DFT results

Mg₄N (space group Pm3̄m) was studied in PET-OMat-S (machine-learned potential), where its formation energy from the elements equals -0.2 eV per atom.
Na2YBiSb (space group P4/nmm) was studied in PET-OMat-S (machine-learned potential), where its formation energy from the elements equals -0.2 eV per atom.
Within PBE, Mn₂Fe₂N (space group Cmmm) is found to have a formation energy from the elements of -0.1 eV per atom.
Ru2TiAl3 (space group Pmmm) was studied in r²SCAN (remark: doubtful: it includes the strain energy of another functional's geometry), where its formation energy from the elements equals -0.6 eV per atom.
When TiAl (P4/mmm) is measured, the formation enthalpy is -73 kJ/mol (from fcc Al and alpha-Ti). Within PBE, TiAl (space group R-3m) is found to have a formation energy from the elements of -0.2 eV per atom.
Sr₃Sb₄ (space group Fdd2) was studied in PBEsol, where its formation energy from the elements equals -0.8 eV per atom.
Within PBE+D3(BJ), InGaSeTe (space group R3m) is found to have a formation energy from the elements of -0.3 eV per atom.
Within PBEsol, SbNbO₄ (space group P4/mmm) is found to have a formation energy from the elements of -2.0 eV per atom.
Cd₄Fe₆MoO₁₆ (space group C2) was studied in PBE+U, where its formation energy from the elements equals -1.6 eV per atom.
Mo3SnS8 (space group Pmm2) was studied in LDA (remark: doubtful: it includes the strain energy of another functional's geometry), where its formation energy from the elements equals -0.7 eV per atom.
Sn₃Sb (space group Pmmm) was studied in r²SCAN, where its formation energy from the elements equals 0.1 eV per atom.
Within PBEsol, RhNi₄ (space group R3̄m) is found to have a formation energy from the elements of 0.1 eV per atom.
In experiments on CoSi (P213), the formation enthalpy is -95.9 kJ/mol (298 K). CoSi (space group Pmmn) was studied in RPBE (remark: doubtful: it includes the strain energy of another functional's geometry), where its formation energy from the elements equals -0.3 eV per atom.
anti-Ruddlesden-Popper Ca₄Sb₂O was studied in PBEsol, where its formation energy from the elements equals -1.7 eV per atom.
Within r²SCAN, Sr₂ZrHfO₆ (space group P4/mmm) (remark: doubtful: it includes the strain energy of another functional's geometry) is found to have a formation energy from the elements of -3.6 eV per atom.
LaScInBiO₆ (space group Pm) was studied in MACE-MPA-0 (machine-learned potential), where its formation energy from the elements equals -2.5 eV per atom.
Within PBE, KFe₆Au₄ (space group Fddd) is found to have a formation energy from the elements of 0.3 eV per atom.
Pb₃Zr₂SnO₉ (space group Pm) was studied in PBEsol, where its formation energy from the elements equals -2.2 eV per atom.
Within SevenNet-0 (machine-learned potential), Zn₄Te₃Se (space group Pm3̄m) is found to have a formation energy from the elements of -0.2 eV per atom.
Within PBEsol, Mg₄SSe₂Te (space group P3m1) is found to have a formation energy from the elements of -1.1 eV per atom.
Cd2SSe (space group P3m1) was studied in r²SCAN (remark: doubtful: it includes the strain energy of another functional's geometry), where its formation energy from the elements equals -0.8 eV per atom.
Within PBE, Tm₂FeGe₃ (space group Pnma) is found to have a formation energy from the elements of -0.6 eV per atom.
V2TaMoSi4 (space group Pmm2) was studied in SevenNet-l3i5 (machine-learned potential) (remark: doubtful: it relaxed to a cell whose proportions differ from the given one's by over 8%), where its formation energy from the elements equals -0.4 eV per atom.
TaRu (space group R3̄m) was studied in PW91, where its formation energy from the elements equals 0.0 eV per atom.
CrPC (space group R3̄m) was studied in LDA (remark: doubtful: it includes the strain energy of another functional's geometry), where its formation energy from the elements equals 0.4 eV per atom.
Within vdW-DF-cx, WNbAlN₃ (space group P6̄2m) (remark: doubtful: it includes the strain energy of another functional's geometry) is found to have a formation energy from the elements of -1.0 eV per atom.
ZrPtAs2Br2 (space group Pm) was studied in LDA (remark: doubtful: it includes the strain energy of another functional's geometry), where its formation energy from the elements equals -0.7 eV per atom.
Within PBE, TaCu₅ (space group P6₃22) is found to have a formation energy from the elements of 0.2 eV per atom.
Within SevenNet-0 (machine-learned potential), MoSeTe (space group Pm) (remark: doubtful: it includes the strain energy of another functional's geometry) is found to have a formation energy from the elements of -0.5 eV per atom.
Within PW91, CuPdNiZn (space group F4̄3m) is found to have a formation energy from the elements of -0.2 eV per atom.
Within MACE-MPA-0 (machine-learned potential), MgCdZn2O4 (space group P3m1) (P3m1 order with 10% unlike pairs) is found to have a formation energy from the elements of -1.7 eV per atom.
Within SevenNet-l3i5 (machine-learned potential), Ca3TiCAs2 (space group P-6m2) (remark: doubtful: it relaxed to a cell whose proportions differ from the given one's by over 8%) is found to have a formation energy from the elements of -0.5 eV per atom.